First-principles data

Within r²SCAN+rVV10, a free-standing (001) film of 6 cation layers cut from monoclinic (P21/c) HfO2 (2×1 cell, bare, doped with 2 In for Hf and 1 O vacancy per 53 Å² cell, dopants in the second cation layer) (remark: not checked against measurements) is found to have an avg. effective CN of In of 5.25, a ⟨d_bond⟩ of In of 2.146 Å, an average Bader charge on the indium atoms of 1.94 e, a minimum In–In separation of 3.77 Å, a distance from the O vacancy to the nearest In atom of 2.09 Å and a mean change in the vectors of bonds distant from the dopant sites of 0.03 Å.